Computed values

Crystal & Symmetry & System & Method & Remark & Result & measured \\
\hline
magnesium metasilicate (MgSiO3) & C2/m, no. 12 & - & PET-OMAD-S+D3(BJ) (machine-learned potential) & - & lowest zone-centre optic mode frequency (negative when imaginary) 160.6 cm-1; orientation-averaged phonon thermal conductivity at 300 K 30.10 W/(m·K); isotopically pure lattice thermal conductivity κ_pure at 300 K, averaged over x, y and z 30.83 W/(m·K) & MgSiO3 (enstatite, Pbca): thermal conductivity = 4.34 W/(m K) (293 K) \\
Mo1 Pd4 & R-3m, no. 166 & +1.5% biaxial strain in the (0001) plane & DFT-r2SCAN & - & lowest zone-centre optic mode frequency (negative when imaginary) 55.65 cm-1 & - \\
Pt1 Ta5 & C2/m, no. 12 & - & PET-MAD-S 1.6 (machine-learned potential) & - & lowest zone-centre optic mode frequency (negative when imaginary) 87.88 cm-1 & - \\
Hf2 Pt1 Ti3 & R-3m, no. 166 & - & PET-OMAD-S (machine-learned potential) & - & lowest zone-centre optic mode frequency (negative when imaginary) 53.52 cm-1 & - \\
B1 Ga3 N1 Sb3 & Cm, no. 8 & - & MACE-MPA-0 (machine-learned potential) & doubtful: it relaxed to a cell whose proportions differ from the given one's by over 8% & lowest zone-centre optic mode frequency (negative when imaginary) 46.23 cm-1 & - \\
weberite-type La3TaO7 & Cmcm & - & DFT-r2SCAN & - & lowest zone-centre optic mode frequency (negative when imaginary) -31.68 cm-1; relative permittivity εr (electronic contribution, averaged over directions) 4.477; mean long-wavelength refractive index 2.116 & - \\
Pb3 Rh5 & Cmmm, no. 65 & - & DFT-PBEsol & - & lowest zone-centre optic mode frequency (negative when imaginary) 66.07 cm-1 & - \\
Cu1 Ni4 Sc1 & F-43m, no. 216 & - & DFT (LDA) & - & lowest zone-centre optic mode frequency (negative when imaginary) 107.9 cm-1 & - \\
Ag3TaSSe3 & R3m & - & DFT-r2SCAN & - & lowest zone-centre optic mode frequency (negative when imaginary) 35.86 cm-1; relative permittivity εr (electronic contribution, averaged over directions) 4.854; mean long-wavelength refractive index 2.203; birefringence (ne − no) 0.026 & - \\
Se1 Te1 Zr1 & P-3m1, no. 164 & - & BEEF-vdW & - & lowest zone-centre optic mode frequency (negative when imaginary) 14.70 cm-1 & - \\
Al5 Co1 Ta1 & P4/mmm, no. 123 & - & EAM (force field) & doubtful: it relaxed to a cell whose proportions differ from the given one's by over 8% & lowest zone-centre optic mode frequency (negative when imaginary) 107.2 cm-1 & - \\
Ge3S2Se4 & P3m1 & - & r2SCAN+D3(BJ) & - & lowest zone-centre optic mode frequency (negative when imaginary) 20.69 cm-1 & - \\